solid AlF3 (space group R-3c), etch reaction AlF3(s) + CH3CN(g) → AlF3(CH3CN)(g)
functional: rev-vdW-DF2//r²SCAN+rVV10
remark: only r2SCAN+rVV10 has a lab check's verdict
overall energy of reaction per atom etched: 1.48 eV

HfF4(100) with one added HfF4 unit, reaction Hf* + 4 F* + 4 HCl(g) → HfCl4(g) + 4 HF(g) at the added Hf atom (originally bonded to 6 F), 1.52 nm² cell
functional: HSE06-D3(BJ)//r²SCAN+rVV10
remark: r2SCAN+rVV10 missed its lab check on which materials etch
overall energy of reaction per atom etched: 2.18 eV

bulk Cu (space group Fm-3m), etch reaction Cu(s) + 2 HCl(g) + pyridine(g) → CuCl2(py)(g) + H2(g) (py = pyridine)
functional: rev-vdW-DF2//r²SCAN+rVV10
remark: only r2SCAN+rVV10 has a lab check's verdict
overall energy of reaction per atom etched: 0.15 eV

α-Al2O3(0001) slab with a fluorinated surface holding 15.3 F per nm², reaction Al* + 3 F* + 2 CO(g) → Al vacancy + AlF3(CO)2(g) at a top Al atom (originally bonded to 3 O and 3 F), 1.37 nm² cell
functional: rev-vdW-DF2//r²SCAN+rVV10
remark: not checked against measurements
overall energy of reaction per atom etched: 3.02 eV

chlorinated monoclinic HfO2(-111), with 9.2 Cl per nm², reaction Hf* + 4 Cl* + 2 CH3OH(g) → Hf vacancy + HfCl2(OCH3)2(g) + 2 HCl(g) at a top Hf atom (originally bonded to 4 O and 3 Cl), 1.31 nm² cell
functional: rev-vdW-DF2//r²SCAN+rVV10
remark: r2SCAN+rVV10 missed its lab check on which materials etch; includes the strain of a crowded layer; may include a rearrangement of the surface
overall energy of reaction per atom etched: 0.96 eV

F-terminated β-Ga2O3(010) (11.6 F/nm²), reaction Ga* + 3 F* + 2 C2H6(g) → Ga vacancy + GaF(C2H5)2(g) + 2 HF(g) at a top Ga atom (originally bonded to 3 F and 2 O), 1.37 nm² cell
functional: RPBE//r²SCAN+rVV10
remark: r2SCAN+rVV10 missed its lab check on which materials etch; the surface is metastable, as it has a lower form
overall energy of reaction per atom etched: 3.90 eV

amorphous HfF4, reaction Hf* + 4 F* + 4 HCOOH(g) → Hf vacancy + Hf(HCOO)4(g) + 4 HF(g) at a top Hf atom (originally bonded to 6 F), 1.39 nm² cell
functional: r²SCAN+rVV10
remark: this method missed its lab check on which materials etch; one site of one small amorphous model
overall energy of reaction per atom etched: 3.59 eV

amorphous ZrF4, reaction Zr* + 4 F* + 4 HCl(g) → Zr vacancy + ZrCl4(g) + 4 HF(g) at a top Zr atom (originally bonded to 6 F), 1.39 nm² cell
functional: ωB97M-V//r²SCAN+rVV10
remark: r2SCAN+rVV10 missed its lab check on which materials etch; one site of one small amorphous model
overall energy of reaction per atom etched: 3.85 eV